DFT results

A Zn atom (bonded to 4 O at 1.93 to 2.07 Å) in amorphous In-Zn oxide (In:Zn = 1:2) (defect-free, quenched sample 5) was studied in DFT-r2SCAN (remark: such values missed their lab check; a learned potential made the glass), where its nuclear quadrupole coupling constant C_Q of ⁶⁷Zn equals -16.2 MHz and its quadrupole asymmetry parameter η equals 0.57.
A Ga atom (bonded to 5 O; 3.86 Å from the defect) at interstitial H (charge +1; as a hydroxyl; nearest metals Zn at 2.4 Å, Ga at 2.6 Å, In at 2.7 Å, Ga at 2.9 Å and Ga at 3.3 Å) in amorphous In-Ga-Zn oxide (In:Ga:Zn = 1:4:1) was studied in DFT-r2SCAN (remark: such values missed their lab check; a learned potential made the glass), where its ⁷¹Ga QCC (C_Q) equals -25.9 MHz and its quadrupole asymmetry parameter η equals 0.80.
Within PBEsol on r²SCAN geometries, cadmium diffusion by exchange with a vacancy in titanium silicocarbide (Ti3SiC2) (P63/mmc) (on the Si sublattice, in a pair with one Si vacancy) (remark: the same calculation in r2SCAN missed its lab check; diffusion in real samples may be far faster) is found to have a Q with thermal equilibrium vacancies (relative to bulk Si) of 3.29 eV.
Within DFT-HSE06, the H_i–Se_As center in gallium(III) arsenide (GaAs) (lowest-energy configuration for each charge state) (remark: the pair may not be bound) is found to have a trace of the relaxation volume tensor for q = +2, EF at the VBM of 18.3 Å3, a V_rel (q = +2, EF = CBM) of 56.1 Å3, a lowest (most negative or least positive) strain derivative of the formation energy among defect orientations, (001) biaxial tension, charge state +2, Fermi level at the valence band maximum of -96 meV/%, a maximum dE_f/dε over defect orientations for biaxial tensile strain in the (001) plane, q = +2, EF at the VBM of -93 meV/%, a dE_f/dε for uniaxial stress ∥ [110] (ε > 0 in tension, q = +2, EF = E_VBM, min. over orientations) of -62 meV/% and an upper limit over orientations of the formation energy vs. tensile strain slope, uniaxial stress along [110], charge +2, Fermi energy at the valence band edge of -32 meV/%.
A Zn atom (bonded to 4 O; 3.37 Å from the defect) at an O vacancy holding one H (charge +1; as H on metal; the missing O was bonded to 1 Ga and 2 Zn; nearest metals Zn at 1.8 Å, Ga at 1.8 Å, Ga at 2.8 Å, Zn at 2.9 Å and Zn at 3.4 Å) in amorphous phase of In-Ga-Zn-O with 1:3:6 cation stoichiometry was studied in LAK on r²SCAN geometries (remark: such values missed their lab check; a learned potential made the glass; the sign means little, as η is near 1), where its nuclear quadrupole coupling constant C_Q of ⁶⁷Zn equals 15.3 MHz.
Within DFT-HSE06, the N_O–Ge_La center in hexagonal lanthanum(III) oxide (charge +1, spin 1/2, on the O site with 4 La at a mean 2.39 Å, about C1 symmetry, nucleus: O with 5 La at 2.41 to 2.90 Å and 1 N at 2.75 Å, 2.75 Å from the atom with the most spin) (remark: this charge is never the stable one) is found to have a p-orbital spin population in the atom's PAW sphere of 0.100 electrons.
Within DFT-r2SCAN, oxygen-vacancy–nitrogen complex near the interface of an amorphous HfO2 film on amorphous SiO2 (distance from interface 1 into the amorphous SiO2: 1.5 Å) (remark: one site in one model; a metastable level in HSE06; the same calculation in HSE06 missed its lab check) is found to have a (+1/0) charge transition level above the a-HfO2 VBM of 1.07 eV and a (0/-1) charge transition level above the a-HfO2 VBM of 0.92 eV.
Within rev-vdW-DF2, the band of the bend of SiH bonded to three Ir (the higher in wavenumber of 2 such; one mode per cell) at the reacting site after the step SiH3* → SiH2* + H* (earlier: SiH4 dissociates at its bond to H) on clean Ir(111) surface (in-plane cell area of 1.0 nm²) (remark: such values missed their lab check in r2SCAN+rVV10; one H had left the Si atom beforehand, which the equation doesn't show; the product may have lower forms) is found to have a vibrational frequency in the harmonic approximation of 559 1/cm.
Within PBE0-D3(BJ)//ωB97X-D3(BJ), the gas-phase protolysis Al(CH3)2Cl + (CH3)3CNH2 → Al((CH3)3CNH)(CH3)Cl + CH4 is found to have a heat of reaction ΔH at 298 K of -90.3 kJ mol⁻¹.
Within DFT-r2SCAN, the Si_Al–Hf_Al center in alpha-aluminium oxide (lowest-energy configuration for each charge state) (remark: not checked against measurements) is found to have a relaxation volume in charge state 0 of 16.6 Å3, a dE_f/dε for biaxial strain in the (001) plane, tension positive, q = 0 of -468 meV/% and a strain derivative of the defect formation energy under uniaxial tension along [100], charge state 0 of -165 meV/%.
The band of the Al-N stretch of NH2 bonded to Al (mixed with the motion of the slab's own bonds; the lower in wavenumber of 2 such; 5 modes per cell) at the reacting site before the step N-H* + MoO2Cl2 → N-MoO2Cl* + HCl on AlN(10-10) with all Al on-top sites singly occupied by NH2 and all N on-top sites by H (in-plane cell area of 0.9 nm²) was studied in DFT-PBEsol, where its average length of the stretching bonds equals 1.843 angstrom.
Within rev-vdW-DF2, adsorbed SiH2CH3 on tetragonal WSi2(112) (Si termination, 16.9 F/nm² preadsorbed) (in-plane cell area 1.24 nm²) (remark: the surface itself rearranges; the layer rearranges into a lower form than its reference; the layer has a lower arrangement that the search missed; may include a further rebuilding of the surface) is found to have a minimum Si(ads)-Si(surf) bond distance of 2.44 angstrom, a C–H bond distance in the adsorbate of 1.10 angstrom, a C–Si bond distance in the adsorbate of 1.87 angstrom and a Si–H bond distance in the adsorbate of 1.49 angstrom.
inward diffusion of N at the Mo(111) surface (the most weakly bound atom of an adsorbed layer of 5.8 N atoms/nm² (3 per cell), with the others left on the surface, from its most stable site on the surface to that up to 2.15 Å deep) was studied in r²SCAN+rVV10 on rescaled rev-vdW-DF2 geometries (remark: not checked against measurements), where its Ea (overall, without ZPE) equals 2.77 eV.
Within optB88-vdW on rev-vdW-DF2 geometries, an ordered monolayer of the aminosilane C10H17NSi (O-H* + R-SiMe2(NMe2) → O-SiMe2R* + HNMe2, R = phenyl) on hydroxylated rutile SnO2(110), with 4.7 terminal OH and 4.7 bridging OH per nm² (1-molecule cell, 2.33 molecules/nm²) (remark: this kind of calculation missed its lab check; sensitive to the slab's thickness; such changes were mostly too negative) is found to have a ΔWF upon coating (vacuum-level offset, band bending not included) of -0.31 eV.
Within rev-vdW-DF2, 1,3-cyclohexadiene on CO-precovered Rh(111), 7.9 CO per nm² (1.01 nm² cell, chd: 1,3-cyclohexadiene) (remark: this method missed its lab check on clean surfaces) is found to have an adsorption energy, with more negative values meaning stronger binding of -1.78 eV and a ΔΔE_ads vs. clean surface (positive = weaker binding) of 0.62 eV.
An In atom (bonded to 5 O; 3.17 Å from the defect) at an O vacancy holding two H (charge 0; as two H on metals; the missing O was bonded to 4 In; nearest metals In at 2.1 Å, In at 2.2 Å, In at 2.3 Å, In at 2.4 Å and Ga at 3.2 Å) in amorphous phase of In-Ga-Zn-O with 4:1:1 cation stoichiometry was studied in DFT-r2SCAN (remark: not checked against measurements; a learned potential made the glass; with the core hole its sign may differ), where its initial-state In 1s core-level binding energy shift relative to the In average in the defect-free film equals -0.31 eV and its initial-state ΔBE(In 1s) vs. the same atom without the defect equals 0.12 eV.